DFT results

DFT (r2SCAN) predicts that Sr6Ga2Bi (space group Immm) has a magnetisation of 0.030 T and a spin polarisation at Fermi level of 5 %.
DFT (r2SCAN) gives Ba2Cu3O4Br2 (space group I4/mmm) a magnetisation of 0.049 T and a spin polarisation at Fermi level of 50 %.
DFT (r2SCAN) predicts that Ti2NbZn (space group I4/mmm) has a magnetisation of 0.12 T and a spin polarisation at Fermi level of 11 %.
DFT (r2SCAN) gives LuFe4Al8 (space group I4/mmm) a magnetisation of 0.43 T and a spin polarisation at Fermi level of -45 %.
r2SCAN+rVV10 gives Y8PtAs3Te4 (space group R-3m) a magnetisation of 0.042 T and a spin polarisation at Fermi level of -24 %.
DFT (r2SCAN) gives YSc5Mg4 (space group P4/mmm) a magnetisation of 0.012 T and a spin polarisation at Fermi level of 1 %.
DFT (r2SCAN) predicts that Ca2NiZn2P3 (space group P63/mmc) has a magnetisation of 0.025 T and a spin polarisation at Fermi level of -55 %.
DFT (r2SCAN) predicts that NiPd2Pt (space group P4/mmm) has a magnetisation of 0.39 T and a spin polarisation at Fermi level of -57 %.